Computed values

When La2CoFeO6 [R-3] (ion: O, by: vacancy, directions: 3) is calculated with a search for hops corrected in HSE06 (with a learned potential, which alone relaxed some or all structures) (remark: here with no correction for the supercell's size), the O vacancy migration barrier for 3D diffusion (HSE06) is 0.65 eV.

When Zn2VO4 [Imma] is calculated with HSE06 (on a learned potential's structures, which DFT didn't relax again where its forces were small, with any size correction from that potential's own relaxations, and in HSE06's lattice) (remark: here with no correction for the supercell's size), the O vacancy migration barrier for 3D diffusion (HSE06) is 1.28 eV.